Formula & Space group & Case & Method & Mean atomic volume [Å^3/atom] \\
\hline
V3ReS8 & P-6m2 & at a pressure of 1.5 GPa & PBE+D3(BJ) & 16 \\
RuCoNi2Si8 & P2/m & -4.5% (001) biaxial strain & PET-OMat-S (machine-learned potential) & 13 \\